Calculated properties

Within DFT-LDA, an aluminum-on-tin substitution (AlSn) in fluorite-type Sn2Pt (space group #225) (1 of 16 replaced) is found to have a substitutional energy of -0.6 eV.
A neutral carbon vacancy (VC) (next to 6 Ta) in Ta3HfC2As2 (space group #156) (32-atom supercell) was studied in r²SCAN, where its average outward displacement of the defect's nearest neighbors equals -0.012 angstrom and its greatest distance moved by any host atom equals 0.053 angstrom.